{"formula": "the aqueous half-reaction [Ru(NH2OH)(H2O)5]³⁺ + e⁻ ⇌ [Ru(NH2OH)(H2O)5]²⁺", "case": "ligand, in any protonation state: hydroxylamine", "xc": "LC-ωPBE-D3(BJ)/SMD//B3LYP-D4 with no outer waters and a literature proton hydration energy", "remark": "the same calculation in ωB97M-V/SMD missed its lab check; the method's mean absolute error on like measurements is 0.44 V", "standard reduction potential vs. SHE [V]": 0.75}
{"formula": "aqueous half-reaction [MoO2F3(OH)]²⁻ + H⁺ + e⁻ ⇌ [MoOF3(OH)2]²⁻", "xc": "PBE0-D3(BJ)/SMD//B3LYP-D4 with 12 explicit outer waters", "remark": "the method's mean absolute error on like measurements is 0.19 V", "standard reduction potential vs. SHE [V]": 0.20}
{"formula": "the aqueous half-reaction [Ru(NO3)(H2O)5]²⁺ + e⁻ ⇌ [Ru(NO3)(H2O)5]⁺", "case": "ligand, in any protonation state: nitrate", "xc": "PBE0-D3(BJ)/SMD//B3LYP-D4 with no outer waters and a literature proton hydration energy", "remark": "the same calculation in ωB97M-V/SMD missed its lab check; the method's mean absolute error on like measurements is 0.38 V", "standard reduction potential vs. SHE [V]": 0.67}
{"formula": "electrode reaction [WO(OH)2(H2O)3]⁺ + H⁺ + e⁻ ⇄ [W(OH)3(H2O)3]⁺ in aqueous media", "xc": "r²SCAN-D4/SMD//B3LYP-D4 with no outer waters", "remark": "the same calculation in ωB97M-V/SMD missed its lab check; the method's mean absolute error on like measurements is 0.26 V", "standard reduction potential vs. SHE [V]": -0.90}
{"formula": "aqueous ([Au(OH)4]⁻ + 2 H⁺)/([Au(OH)2]⁻ + 2 H2O) half-cell (n = 2)", "xc": "PBE0-D3(BJ)/SMD//B3LYP-D4 with no outer waters", "remark": "the same calculation in ωB97M-V/SMD missed its lab check; the method's mean absolute error on like measurements is 0.38 V", "standard reduction potential vs. SHE [V]": 1.18}
{"formula": "the aqueous half-reaction [Au(C2O4)(OH)(H2O)] + 2 e⁻ ⇌ [Au(C2O4)(OH)]²⁻ + H2O", "case": "ligand, in any protonation state: oxalate", "xc": "ωB97M-V/C-PCM//B3LYP-D4 with no outer waters and a literature proton hydration energy", "remark": "the same calculation in ωB97M-V/SMD missed its lab check", "standard reduction potential vs. SHE [V]": 1.10}
{"formula": "aqueous half-reaction [MoOCl2(OH)2(H2O)]⁻ + H⁺ + e⁻ ⇌ [MoCl2(OH)3(H2O)]⁻", "xc": "r²SCAN-D4/SMD//B3LYP-D4 with 12 explicit outer waters", "remark": "the method's mean absolute error on like measurements is 0.30 V", "standard reduction potential vs. SHE [V]": -0.22}
{"formula": "aqueous half-reaction [VO2F2]⁻ + H2O + H⁺ + e⁻ ⇌ [VOF2(OH)(H2O)]⁻", "xc": "r²SCAN-D4/SMD//B3LYP-D4 with no outer waters", "remark": "the same calculation in ωB97M-V/SMD missed its lab check; the method's mean absolute error on like measurements is 0.26 V", "standard reduction potential vs. SHE [V]": -0.04}
{"formula": "the aqueous half-reaction [CrO2F4]²⁻ + 3 H⁺ + 3 e⁻ ⇌ [CrF4(OH)(H2O)]²⁻", "xc": "r²SCAN-D4/SMD//B3LYP-D4 with 12 explicit outer waters", "remark": "the method's mean absolute error on like measurements is 0.30 V", "standard reduction potential vs. SHE [V]": 1.32}
{"formula": "aqueous half-reaction [Sn(C6H4O2)(OH)2(H2O)2] + 2 e⁻ ⇌ [Sn(C6H4O2)(OH)2]²⁻ + 2 H2O", "case": "ligand, in any protonation state: catecholate", "xc": "ωB97M-V/SMD//B3LYP-D4 with 12 explicit outer waters", "remark": "the method's mean absolute error on like measurements is 0.19 V", "standard reduction potential vs. SHE [V]": -0.55}
{"formula": "aqueous half-reaction [Ru(NH3)(H2O)5]⁴⁺ + e⁻ ⇌ [Ru(NH3)(H2O)5]³⁺", "xc": "ωB97M-V/SMD//B3LYP-D4 with 12 explicit outer waters", "remark": "the method's mean absolute error on like measurements is 0.19 V", "standard reduction potential vs. SHE [V]": 2.19}
{"formula": "aqueous half-reaction [MoOF3(OH)(H2O)] + H⁺ + e⁻ ⇌ [MoOF3(H2O)2]", "xc": "PBE0-D3(BJ)/SMD//B3LYP-D4 with no outer waters", "remark": "the same calculation in ωB97M-V/SMD missed its lab check; the method's mean absolute error on like measurements is 0.38 V", "standard reduction potential vs. SHE [V]": 0.64}
{"formula": "aqueous half-reaction [MnO3(OH)] + H⁺ + e⁻ ⇌ [MnO2(OH)2]", "xc": "LC-ωPBE-D3(BJ)/SMD//B3LYP-D4 with no outer waters", "remark": "the same calculation in ωB97M-V/SMD missed its lab check; the method's mean absolute error on like measurements is 0.44 V", "standard reduction potential vs. SHE [V]": 1.96}
{"formula": "the aqueous half-reaction [Cr(OH)(H2O)5]²⁺ + H⁺ + e⁻ ⇌ [Cr(H2O)6]²⁺", "xc": "PBE0-D3(BJ)/SMD//B3LYP-D4 with 12 explicit outer waters", "remark": "the method's mean absolute error on like measurements is 0.19 V", "standard reduction potential vs. SHE [V]": -0.28}
{"formula": "aqueous [Au(OH)2(H2O)2]⁺/[Au(OH)2]⁻ redox couple (2 e⁻, 2 H2O released on reduction)", "xc": "ωB97M-V/SMD//B3LYP-D4 with 12 explicit outer waters", "remark": "the method's mean absolute error on like measurements is 0.19 V", "standard reduction potential vs. SHE [V]": 0.92}
{"formula": "aqueous half-reaction [MnO4]⁻ + H⁺ + e⁻ ⇌ [MnO3(OH)]⁻", "xc": "ωB97M-V/SMD//B3LYP-D4 with 12 explicit outer waters", "remark": "the method's mean absolute error on like measurements is 0.19 V; a relaxation didn't converge", "standard reduction potential vs. SHE [V]": 1.74}